{"compound": "NiAs-type MgS", "space_group": "P6_3/mmc", "method": "r²SCAN+rVV10", "remark": "doubtful: it includes the strain energy of another functional's geometry", "total-energy difference E − E_P63mc [meV per atom]": -24.02}
{"compound": "SiC", "space_group": "P3m1", "method": "DFT (r2SCAN)", "total-energy difference E − E_P63mc [meV per atom]": 1.00}
{"compound": "Te2Se", "space_group": "P-3m1", "method": "PET-MAD-S 1.6 (machine-learned potential)", "remark": "doubtful: it includes the strain energy of another functional's geometry", "total-energy difference E − E_P63mc [meV per atom]": 43.13}
{"compound": "cubic ZnS", "method": "DFT (r2SCAN)", "total-energy difference E − E_P63mc [meV per atom]": -0.57}